r2SCAN+rVV10 gives AlCrGeSe5 (P-1) a volume of 23.6 Å³ per atom.